Relaxed structures from a DFT study of Cu on W's site at the ⟨100⟩ edge dislocation in W (Im-3m)

They can include metastable forms and reference structures, such as a clean host or a free molecule. Learned potentials proposed many of the starting structures, and made any amorphous part.

The defect in the dipole's cell (CuW587), relaxed in PBEsol with the first 382 atoms held:
588
Lattice="33.445 0 0 0.0809 31.2054 2.2307 0 0 8.9226" pbc="T T T"
W 2.45 0.112 2.232
W 15.821 0.064 2.232
W 5.795 0.27 2.232
W 12.425 0.322 2.232
W 9.115 0.389 2.233
W 24.232 1.835 2.231
W 20.968 1.888 2.232
W 27.504 1.912 2.231
W 30.802 2.045 2.232
W 17.658 2.068 2.232
W 0.664 2.185 2.232
W 3.999 2.333 2.232
W 14.274 2.309 2.232
W 7.396 2.539 2.232
W 10.779 2.627 2.232
W 22.636 4.068 2.231
W 25.859 4.076 2.231
W 19.402 4.161 2.232
W 29.096 4.163 2.231
W 16.137 4.323 2.232
W 32.348 4.284 2.231
W 2.171 4.414 2.232
W 12.809 4.541 2.233
W 5.481 4.56 2.232
W 8.957 4.834 2.232
W 21.084 6.326 2.231
W 24.266 6.288 2.231
W 27.449 6.329 2.231
W 17.896 6.437 2.232
W 30.641 6.422 2.231
W 0.392 6.541 2.232
W 14.69 6.59 2.232
W 3.595 6.667 2.232
W 11.393 6.681 2.233
W 6.807 6.814 2.232
W 22.718 8.534 2.231
W 25.854 8.534 2.232
W 19.59 8.608 2.232
W 28.993 8.598 2.231
W 16.487 8.743 2.232
W 32.126 8.707 2.232
W 1.792 8.837 2.232
W 13.454 8.913 2.232
W 4.85 8.987 2.232
W 7.802 9.185 2.233
W 10.563 9.183 2.232
W 21.205 10.814 2.231
W 24.3 10.77 2.231
W 27.401 10.803 2.231
W 18.135 10.932 2.232
W 30.495 10.9 2.231
W 0.12 11.032 2.232
W 15.109 11.109 2.232
W 3.159 11.185 2.232
W 12.132 11.34 2.232
W 6.156 11.366 2.233
W 9.147 11.52 2.232
W 31.969 13.237 2.232
W 16.683 13.304 2.232
W 1.557 13.392 2.232
W 13.679 13.516 2.232
W 4.576 13.559 2.232
W 7.603 13.698 2.233
W 10.657 13.694 2.232
W 33.437 15.603 2.232
W 15.21 15.702 2.232
W 3.022 15.76 2.233
W 6.063 15.893 2.233
W 9.124 15.944 2.233
W 12.184 15.875 2.233
W 1.46 17.969 2.232
W 4.512 18.101 2.233
W 13.72 18.072 2.232
W 7.584 18.179 2.233
W 10.661 18.172 2.233
W 2.935 20.306 2.233
W 6.028 20.403 2.233
W 9.13 20.437 2.233
W 12.224 20.392 2.233
W 4.436 22.608 2.233
W 7.576 22.673 2.232
W 10.712 22.672 2.233
W 2.789 24.784 2.233
W 5.981 24.877 2.233
W 9.164 24.918 2.233
W 12.345 24.88 2.233
W 1.082 26.922 2.233
W 4.334 27.044 2.233
W 14.027 27.045 2.232
W 7.571 27.131 2.233
W 10.794 27.138 2.233
W 32.765 29.021 2.232
W 15.771 29.138 2.232
W 2.628 29.161 2.232
W 5.926 29.295 2.233
W 12.462 29.318 2.232
W 9.198 29.371 2.233
W 17.608 31.142 2.232
W 30.98 31.095 2.232
W 0.782 0.036 4.463
W 4.119 0.189 4.463
W 14.101 0.205 4.463
W 7.46 0.346 4.463
W 10.766 0.388 4.463
W 22.601 1.844 4.462
W 25.863 1.861 4.462
W 19.317 1.969 4.462
W 29.15 1.976 4.462
W 32.454 2.115 4.462
W 15.971 2.182 4.463
W 2.324 2.257 4.463
W 5.684 2.424 4.463
W 12.457 2.529 4.462
W 9.075 2.605 4.463
W 21.022 4.102 4.462
W 24.245 4.059 4.462
W 27.475 4.113 4.462
W 17.77 4.238 4.462
W 30.719 4.221 4.462
W 0.532 4.348 4.462
W 14.488 4.428 4.463
W 3.808 4.481 4.462
W 7.179 4.674 4.463
W 10.594 4.912 4.462
W 22.674 6.297 4.462
W 25.855 6.3 4.462
W 19.489 6.374 4.462
W 29.042 6.37 4.462
W 16.29 6.512 4.463
W 32.237 6.48 4.462
W 1.988 6.603 4.462
W 5.187 6.731 4.463
W 13.061 6.655 4.463
W 8.479 6.904 4.462
W 24.284 8.525 4.462
W 21.151 8.563 4.462
W 27.423 8.559 4.462
W 30.56 8.65 4.462
W 18.032 8.67 4.462
W 0.24 8.77 4.463
W 14.951 8.826 4.463
W 3.329 8.908 4.463
W 11.968 9.009 4.462
W 6.335 9.067 4.464
W 9.197 9.36 4.463
W 22.75 10.782 4.462
W 25.85 10.777 4.462
W 28.95 10.845 4.462
W 19.666 10.865 4.462
W 16.614 11.014 4.463
W 32.033 10.962 4.462
W 1.644 11.107 4.463
W 13.614 11.212 4.463
W 4.661 11.273 4.463
W 7.637 11.475 4.463
W 10.658 11.481 4.463
W 0.043 13.313 4.463
W 15.179 13.408 4.463
W 3.068 13.475 4.463
W 6.085 13.639 4.463
W 12.176 13.619 4.463
W 9.13 13.722 4.463
W 1.507 15.683 4.463
W 4.54 15.831 4.463
W 13.7 15.797 4.463
W 7.59 15.933 4.464
W 10.656 15.926 4.463
W 2.984 18.04 4.463
W 12.194 18.133 4.463
W 6.046 18.15 4.464
W 9.123 18.187 4.464
W 4.48 20.361 4.463
W 7.579 20.429 4.463
W 10.68 20.424 4.464
W 2.869 22.557 4.463
W 6.007 22.647 4.463
W 12.279 22.643 4.463
W 9.146 22.681 4.463
W 4.387 24.836 4.464
W 7.574 24.906 4.463
W 10.756 24.91 4.463
W 2.711 26.986 4.463
W 5.955 27.093 4.463
W 9.185 27.148 4.463
W 12.408 27.104 4.463
W 0.975 29.091 4.463
W 4.28 29.231 4.463
W 14.113 29.237 4.463
W 7.566 29.345 4.463
W 10.829 29.363 4.463
W 32.647 31.17 4.463
W 2.45 0.112 6.693
W 15.821 0.064 6.694
W 5.795 0.27 6.694
W 12.425 0.322 6.694
W 9.115 0.389 6.694
W 24.232 1.835 6.693
W 20.968 1.888 6.693
W 27.504 1.912 6.693
W 30.802 2.045 6.693
W 17.658 2.068 6.693
W 0.664 2.185 6.693
W 3.999 2.333 6.693
W 14.274 2.309 6.694
W 7.396 2.539 6.694
W 10.779 2.627 6.694
W 22.636 4.068 6.693
W 25.859 4.076 6.693
W 19.402 4.161 6.693
W 29.096 4.163 6.693
W 16.137 4.323 6.693
W 32.348 4.284 6.693
W 2.171 4.414 6.693
W 12.809 4.541 6.694
W 5.481 4.56 6.694
W 8.957 4.834 6.694
W 21.084 6.326 6.693
W 24.266 6.288 6.693
W 27.449 6.329 6.693
W 17.896 6.437 6.693
W 30.641 6.422 6.693
W 0.392 6.541 6.693
W 14.69 6.59 6.693
W 3.595 6.667 6.693
W 11.393 6.681 6.694
W 6.807 6.814 6.693
W 22.718 8.534 6.693
W 25.854 8.534 6.693
W 19.59 8.608 6.693
W 28.993 8.598 6.693
W 16.487 8.743 6.693
W 32.126 8.707 6.693
W 1.792 8.837 6.693
W 13.454 8.913 6.693
W 4.85 8.987 6.694
W 7.802 9.185 6.694
W 10.563 9.183 6.694
W 21.205 10.814 6.693
W 24.3 10.77 6.692
W 27.401 10.803 6.693
W 18.135 10.932 6.693
W 30.495 10.9 6.693
W 0.12 11.032 6.693
W 15.109 11.109 6.693
W 3.159 11.185 6.693
W 12.132 11.34 6.693
W 6.156 11.366 6.694
W 9.147 11.52 6.694
W 31.969 13.237 6.693
W 16.683 13.304 6.693
W 1.557 13.392 6.693
W 13.679 13.516 6.694
W 4.576 13.559 6.694
W 7.603 13.698 6.694
W 10.657 13.694 6.694
W 33.437 15.603 6.694
W 15.21 15.702 6.693
W 3.022 15.76 6.694
W 6.063 15.893 6.694
W 9.124 15.944 6.694
W 12.184 15.875 6.694
W 1.46 17.969 6.694
W 4.512 18.101 6.694
W 13.72 18.072 6.694
W 7.584 18.179 6.694
W 10.661 18.172 6.694
W 2.935 20.306 6.694
W 6.028 20.403 6.694
W 9.13 20.437 6.694
W 12.224 20.392 6.694
W 4.436 22.608 6.694
W 7.576 22.673 6.694
W 10.712 22.672 6.694
W 2.789 24.784 6.694
W 5.981 24.877 6.694
W 9.164 24.918 6.694
W 12.345 24.88 6.694
W 1.082 26.922 6.694
W 4.334 27.044 6.694
W 14.027 27.045 6.694
W 7.571 27.131 6.694
W 10.794 27.138 6.694
W 32.765 29.021 6.693
W 15.771 29.138 6.694
W 2.628 29.161 6.694
W 5.926 29.295 6.694
W 12.462 29.318 6.694
W 9.198 29.371 6.694
W 17.608 31.142 6.693
W 30.98 31.095 6.693
W 0.782 0.036 8.924
W 4.119 0.189 8.924
W 14.101 0.205 8.925
W 7.46 0.346 8.925
W 10.766 0.388 8.925
W 22.601 1.844 8.924
W 25.863 1.861 8.924
W 19.317 1.969 8.924
W 29.15 1.976 8.924
W 32.454 2.115 8.924
W 15.971 2.182 8.924
W 2.324 2.257 8.924
W 5.684 2.424 8.925
W 12.457 2.529 8.924
W 9.075 2.605 8.925
W 21.022 4.102 8.924
W 24.245 4.059 8.924
W 27.475 4.113 8.924
W 17.77 4.238 8.924
W 30.719 4.221 8.924
W 0.532 4.348 8.924
W 14.488 4.428 8.925
W 3.808 4.481 8.924
W 7.179 4.674 8.924
W 10.594 4.912 8.924
W 22.674 6.297 8.924
W 25.855 6.3 8.924
W 19.489 6.374 8.924
W 29.042 6.37 8.923
W 16.29 6.512 8.924
W 32.237 6.48 8.924
W 1.988 6.603 8.924
W 5.187 6.731 8.925
W 13.061 6.655 8.925
W 8.479 6.904 8.924
W 24.284 8.525 8.924
W 21.151 8.563 8.924
W 27.423 8.559 8.924
W 30.56 8.65 8.924
W 18.032 8.67 8.924
W 0.24 8.77 8.924
W 14.951 8.826 8.924
W 3.329 8.908 8.924
W 11.968 9.009 8.924
W 6.335 9.067 8.925
W 9.196 9.36 8.925
W 22.75 10.782 8.924
W 25.85 10.777 8.924
W 28.95 10.845 8.924
W 19.666 10.865 8.924
W 16.614 11.014 8.925
W 32.033 10.962 8.924
W 1.644 11.107 8.925
W 13.614 11.212 8.924
W 4.661 11.273 8.925
W 7.637 11.475 8.925
W 10.658 11.481 8.925
W 0.043 13.313 8.925
W 15.179 13.408 8.924
W 3.068 13.475 8.924
W 6.085 13.639 8.925
W 12.176 13.619 8.925
W 9.13 13.722 8.925
W 1.507 15.683 8.924
W 4.54 15.831 8.924
W 13.7 15.797 8.924
W 7.59 15.933 8.924
W 10.656 15.926 8.924
W 2.984 18.04 8.924
W 12.194 18.133 8.924
W 6.046 18.15 8.924
W 9.123 18.187 8.924
W 4.48 20.361 8.924
W 7.579 20.429 8.924
W 10.68 20.424 8.924
W 2.869 22.557 8.924
W 6.007 22.647 8.924
W 12.279 22.643 8.924
W 9.146 22.681 8.924
W 4.387 24.836 8.924
W 7.574 24.906 8.924
W 10.756 24.91 8.924
W 2.711 26.986 8.924
W 5.955 27.093 8.924
W 9.185 27.148 8.924
W 12.408 27.104 8.924
W 0.975 29.091 8.924
W 4.28 29.231 8.924
W 14.113 29.237 8.924
W 7.566 29.345 8.924
W 10.829 29.363 8.924
W 32.647 31.17 8.924
W 22.768 13.036 2.231
W 25.845 13.027 2.231
W 19.71 13.138 2.232
W 28.917 13.105 2.232
W 21.246 15.338 2.23
W 24.305 15.261 2.232
W 27.368 15.311 2.23
W 30.409 15.447 2.232
W 18.222 15.513 2.232
W 22.775 17.52 2.231
W 25.825 17.504 2.233
W 19.762 17.709 2.23
W 28.85 17.65 2.23
W 31.869 17.817 2.231
W 16.754 17.91 2.231
W 24.289 19.69 2.21
W 27.268 19.835 2.229
W 21.325 19.893 2.227
W 30.262 20.025 2.229
W 18.342 20.11 2.229
W 33.305 20.177 2.232
W 15.304 20.277 2.232
W 25.601 22.002 2.233
W 22.944 22.063 2.209
W 28.547 22.22 2.227
W 20.033 22.304 2.229
W 31.622 22.372 2.231
W 1.298 22.5 2.231
W 16.965 22.465 2.232
W 13.847 22.597 2.231
W 26.573 24.378 2.224
W 22.048 24.532 2.224
W 29.812 24.536 2.231
W 18.754 24.616 2.232
W 33.029 24.665 2.232
W 15.539 24.766 2.232
W 24.477 26.372 2.236
W 27.924 26.632 2.229
W 20.617 26.674 2.229
W 31.248 26.788 2.231
W 17.294 26.881 2.231
W 22.651 28.575 2.23
W 26.031 28.665 2.228
W 19.153 28.899 2.23
W 29.422 28.867 2.23
W 24.314 30.816 2.231
W 21.004 30.885 2.231
W 27.632 30.933 2.23
W 24.306 13.018 4.462
W 21.235 13.076 4.462
W 27.383 13.056 4.462
W 18.192 13.215 4.462
W 30.446 13.166 4.462
W 22.773 15.282 4.462
W 25.839 15.271 4.462
W 19.731 15.418 4.462
W 28.89 15.375 4.462
W 31.923 15.525 4.463
W 16.717 15.608 4.462
W 24.3 17.489 4.462
W 21.258 17.595 4.462
W 27.344 17.562 4.462
W 30.359 17.735 4.463
W 18.26 17.811 4.462
W 33.385 17.896 4.462
W 15.243 17.998 4.463
W 22.78 19.726 4.462
W 25.792 19.72 4.462
W 28.76 19.937 4.462
W 19.842 20.015 4.463
W 31.779 20.103 4.462
W 1.393 20.245 4.463
W 16.83 20.197 4.462
W 13.77 20.342 4.463
W 24.241 21.816 4.462
W 27.09 22.137 4.461
W 21.495 22.225 4.463
W 30.091 22.298 4.463
W 18.498 22.384 4.462
W 33.182 22.438 4.463
W 15.408 22.537 4.463
W 24.929 24.297 4.463
W 28.219 24.471 4.462
W 20.375 24.561 4.462
W 31.425 24.604 4.463
W 1.188 24.727 4.463
W 17.147 24.694 4.462
W 13.943 24.832 4.462
W 22.843 26.284 4.463
W 26.232 26.528 4.462
W 29.607 26.722 4.462
W 18.94 26.782 4.462
W 32.892 26.857 4.463
W 15.661 26.967 4.463
W 24.353 28.604 4.462
W 20.971 28.679 4.463
W 27.74 28.778 4.462
W 31.099 28.946 4.462
W 17.457 29.024 4.462
W 22.662 30.817 4.462
W 25.969 30.86 4.462
W 19.328 31.001 4.462
W 29.309 31.015 4.462
W 22.768 13.036 6.693
W 25.845 13.027 6.694
W 19.71 13.138 6.693
W 28.917 13.105 6.692
W 21.246 15.338 6.694
W 24.305 15.261 6.692
W 27.368 15.311 6.694
W 30.409 15.447 6.692
W 18.222 15.512 6.693
W 22.775 17.52 6.694
W 25.825 17.504 6.691
W 19.761 17.709 6.694
W 28.85 17.65 6.694
W 31.869 17.817 6.693
W 16.754 17.91 6.694
W 24.289 19.69 6.715
W 27.268 19.836 6.695
W 21.325 19.893 6.699
W 30.262 20.025 6.696
W 18.342 20.11 6.696
W 33.305 20.177 6.693
W 15.304 20.277 6.693
W 25.599 22.004 6.689
W 22.942 22.063 6.716
W 28.547 22.22 6.697
W 20.032 22.304 6.697
W 31.622 22.372 6.694
W 1.298 22.5 6.695
W 16.965 22.466 6.693
W 13.847 22.598 6.694
W 26.573 24.378 6.7
W 22.047 24.531 6.7
W 29.812 24.536 6.695
W 18.754 24.616 6.693
W 33.029 24.666 6.693
W 15.539 24.767 6.693
W 24.477 26.372 6.688
W 27.924 26.632 6.695
W 20.617 26.674 6.694
W 31.248 26.789 6.695
W 17.294 26.881 6.694
W 22.65 28.576 6.695
W 26.031 28.665 6.695
W 19.152 28.899 6.695
W 29.422 28.867 6.694
W 24.314 30.817 6.693
W 21.004 30.885 6.693
W 27.632 30.933 6.694
W 24.306 13.02 8.923
W 21.234 13.076 8.923
W 27.384 13.056 8.923
W 18.193 13.217 8.924
W 30.446 13.168 8.924
W 22.772 15.283 8.923
W 25.839 15.272 8.923
W 19.732 15.418 8.924
W 28.891 15.373 8.923
W 31.924 15.526 8.924
W 16.717 15.61 8.924
W 24.298 17.477 8.923
W 21.261 17.602 8.923
W 27.343 17.561 8.923
W 30.358 17.734 8.924
W 18.261 17.812 8.924
W 33.384 17.897 8.924
W 15.243 17.999 8.924
W 25.783 19.721 8.923
W 22.791 19.761 8.924
W 28.757 19.94 8.923
W 19.846 20.021 8.924
W 31.777 20.105 8.924
W 1.393 20.246 8.924
W 16.833 20.201 8.924
W 13.77 20.343 8.924
Cu 24.297 21.801 8.922
W 26.988 22.133 8.923
W 21.598 22.237 8.925
W 30.06 22.3 8.924
W 18.53 22.388 8.924
W 33.177 22.438 8.924
W 15.415 22.536 8.924
W 24.795 24.247 8.925
W 28.211 24.462 8.923
W 20.378 24.551 8.923
W 31.425 24.6 8.924
W 1.188 24.726 8.924
W 17.146 24.691 8.924
W 13.943 24.831 8.924
W 22.858 26.255 8.924
W 26.198 26.488 8.923
W 29.598 26.715 8.924
W 18.942 26.776 8.923
W 32.89 26.856 8.924
W 15.662 26.966 8.924
W 24.353 28.6 8.923
W 20.974 28.678 8.924
W 27.726 28.764 8.923
W 31.098 28.945 8.924
W 17.458 29.025 8.924
W 22.663 30.817 8.923
W 25.969 30.86 8.924
W 19.329 31.001 8.924
W 29.306 31.012 8.923
